Computed values

## Ge6Ho2Ni [Amm2, orthorhombic]
DFT-r2SCAN results
second-highest principal plasma energy divided by the highest: 0.90
solar absorptance of a flat surface: 40 %
visible light transmission (VLT) at 10 nm film thickness: 21 %
localised surface plasmon Q factor (−ε_1/ε_2) for 633 nm light: 0.02
633 nm reflectivity: 59 %
polarization-dependent reflectance difference (633 nm): 17 points

## As4Ta5 [I4/m, tetragonal]
r2SCAN+rVV10 results
second-highest principal plasma energy divided by the highest: 0.68
solar absorptance of a flat surface: 47 %
visible light transmission (VLT) at 10 nm film thickness: 26 %
localised surface plasmon Q factor (−ε_1/ε_2) for 633 nm light: 0.00
633 nm reflectivity: 51 %
polarization-dependent reflectance difference (633 nm): 10 points